CCSD(T)//ωB97X-D3(BJ) gives the gas-phase EI fragmentation pathway SnH3(OH) + e⁻ → [SnH3]⁺ + OH + 2e⁻ (remark: not checked against measurements) a thermodynamic threshold energy at 0 K of 11.51 eV.
ωB97M-V//ωB97X-D3(BJ) gives the gas-phase dissociative ionization e⁻ + SiH2 → SiH + H⁺ + 2 e⁻ (remark: not checked against measurements) a thermodynamic threshold energy at 0 K of 16.73 eV.
r2SCAN-D4//ωB97X-D3(BJ) gives the gas-phase EI fragmentation pathway SnH3(NH2) + e⁻ → [SnH3]⁺ + NH2 + 2e⁻ (remark: not checked against measurements) a thermodynamic threshold energy at 0 K of 10.65 eV.
r2SCAN-D4//ωB97X-D3(BJ) gives the gas-phase dissociative ionization e⁻ + Ti(SiH3)(OMe)3 → Ti(SiH3)(OMe)2⁺ (rearranged) + OCH3 + 2 e⁻ (remark: not checked against measurements; a ground state's spin is unsure) a thermodynamic threshold energy at 0 K of 11.25 eV.
PBE0-D3(BJ)//ωB97X-D3(BJ) predicts that the gas-phase dissociative electron attachment e⁻ + Ru(allyl)Cl(CO)3 → Ru(allyl)Cl(CO)2⁻ + CO (remark: not checked against measurements) has a thermodynamic threshold energy at 0 K of -0.39 eV.
ωB97M-V//ωB97X-D3(BJ) gives the gas-phase dissociative electron attachment e⁻ + MoF3 → MoF2 + F⁻ (remark: not checked against measurements) a thermodynamic threshold energy at 0 K of 2.11 eV.
ωB97M-V//ωB97X-D3(BJ) predicts that the gas-phase DEA channel Sb(SH)2 + e⁻ → Sb(SH)⁻ + SH (remark: not checked against measurements) has a thermodynamic threshold energy at 0 K of 0.99 eV.
B2GP-PLYP-D3(BJ)//ωB97X-D3(BJ) predicts that the gas-phase dissociative ionization e⁻ + SiCl3(OMe) → SiCl3⁺ + OCH3 + 2 e⁻ (remark: not checked against measurements) has a thermodynamic threshold energy at 0 K of 12.85 eV.
ωB97M-V//ωB97X-D3(BJ) gives the gas-phase dissociative electron attachment e⁻ + NiCpH → NiH + Cp⁻ (remark: not checked against measurements; unsure, as CCSD(T) disagrees) a thermodynamic threshold energy at 0 K of 0.93 eV.
r2SCAN-D4//ωB97X-D3(BJ) predicts that the gas-phase ion-pair formation e⁻ + Zr(allyl)Cl3 → Zr(allyl)Cl2⁺ + Cl⁻ + e⁻ (remark: not checked against measurements) has a thermodynamic threshold energy at 0 K of 7.78 eV.
ωB97M-V//ωB97X-D3(BJ) predicts that the gas-phase dissociative ionization e⁻ + InMe2(acac) → InMe(acac)⁺ + CH3 + 2 e⁻ (acac: acetylacetonato) (remark: not checked against measurements) has a thermodynamic threshold energy at 0 K of 8.60 eV.
CCSD(T)//ωB97X-D3(BJ) predicts that the gas-phase dissociative ionization e⁻ + MoOCl(OEt) → MoOCl + OEt⁺ (rearranged) + 2 e⁻ (remark: not checked against measurements; some of this molecule's thresholds have a large triples correction) has a thermodynamic threshold energy at 0 K of 10.49 eV.